According to HSE06 ΔSCF on r2SCAN geometries, an O atom (neighbours Ga at 1.88 Å (which has 4 O), In at 2.04 Å (4 O), In at 2.19 Å (4 O); 3.09 Å from the defect) at an O vacancy (charge +2; the missing O was bonded to 1 In, 1 Ga and 1 Zn; nearest metals In at 2.4 Å, Zn at 2.5 Å, Ga at 3.0 Å, Ga at 3.4 Å and Zn at 3.8 Å) in amorphous InGaZnO4 of low density (4.75 g/cm³) (remark: not checked against measurements; a learned potential made the glass; includes a lasting rearrangement of the glass; without the cell's charged background, about 0.2 eV higher per unit of positive charge) has an O 1s binding energy relative to the average for oxygen in the defect-free film of 0.57 eV.

At the PBEsol ΔSCF on HSE06 geometries level, an O atom (bonded to 3 Si at 1.76 to 1.86 Å; 2.6 Å from the defect's centre; 1.6 Å into the Si from the interface) at interstitial H (charge +1; 0.5 Å into the amorphous SiO2 from the interface) in a stack of SiO$_2$ on (001) silicon under 1.5% in-plane biaxial compression (remark: atoms' shifts narrowly missed their lab check; one small model of the interface; includes a wider rearrangement of the stack; a final state kept from drawing electrons into an empty level; includes this model's interface dipole) shows a ΔE$_B$(O 1s) referenced to the average line position inside the a-SiO$_2$ layer without the defect of 0.41 eV, an O 1s ΔBE (initial-state part, ref. mean BE inside a-SiO$_2$ without the defect) of 2.26 eV and an O 1s final-state shift, referenced to the mean peak position in the interior of the pristine amorphous SiO$_2$ of -1.85 eV.

At the HSE06 ΔSCF on r2SCAN+rVV10 geometries level, an O atom (in C4H11O3Si; bonded to C and Si) of the adsorbed product of the step O-Si(OEt)3* + H2O → O-Si(OH)(OEt)2* + EtOH (earlier: Si(OEt)4 binds at O-H and loses OEt as EtOH) on (101)-oriented α-cristobalite SiO$_2$ with a single-silanol surface concentration of 4.9 × 10¹⁴ cm⁻² (surface coverage 0.61 nm⁻²) (remark: not checked against measurements; the product may have lower forms) shows a shift in oxygen 1s binding energy from that of oxygen bonded to carbon and silicon in tetraethoxysilane vapour of 0.38 eV.

According to HSE06 ΔSCF, an O atom (bonded to 2 Si at 1.63 to 1.64 Å with an angle of 124°; 1.7 Å into the amorphous SiO2 from the SiO2/HfO2 interface nearest the channel's lower face) in a stack of HfO2/SiO2 on Si(001) (remark: atoms' shifts narrowly missed their lab check; one small model of the interface) has a ΔE$_B$(O 1s) relative to the average inside the amorphous SiO$_2$ on the upper channel face of 0.32 eV.

At the PBEsol ΔSCF on r2SCAN+rVV10 geometries level, an O atom (in CH3O3S; bonded to S, and to Al of the surface) of reacted MeSO3H (split into CH3O3S (on Al) and H (on O)) on amorphous Al$_2$O$_3$ surface with OH at an areal density of 7.2 nm⁻² (surface coverage 0.90 nm⁻²) (remark: not checked against measurements; one small patch, and a learned potential made the glass; the surface is metastable, as it has a lower form; other products may be lower) shows a ΔE$_B$(O 1s) vs. S-bound O in CH3SO3H(g) of -0.82 eV.

At the PBEsol ΔSCF on r2SCAN geometries level, Ir on Hf's site in monoclinic HfO2 [P21/c] (charge -1, atom: O with 1 Ir at 2.02 Å and 2 Hf at 2.03 to 2.07 Å, 2.0 Å from the defect) (remark: such values missed their lab check) shows an O 1s BE shift referenced to the same crystallographic site in the pristine host of 0.16 eV and an O 1s core-level shift with respect to the site-averaged pristine bulk value of -0.08 eV.